Simulation summary

Cu2 Pd1 Sn4(10-11) slab in R-3m, 11.0-Å-thick slab by r2SCAN -> density of states within about 0.2 eV of the Fermi level 0.387 states/eV per atom
SrLaCuTe3 in P21/m by PET-OMat-S (machine-learned potential) (remark: without LO-TO splitting) -> highest zone-center phonon frequency 148 cm⁻¹
Al1 Ir2 Zn1 in P4/mmm, neutral antisite Al on the Zn sublattice, periodic cell with 32 atoms by PBEsol -> density of states within about 0.4 eV of the Fermi level 0.264 states/eV per atom
Lu1 O3 V1(100) slab in Pnma, 8.3-Å-thick slab by HSE06 -> electron affinity 2.4 eV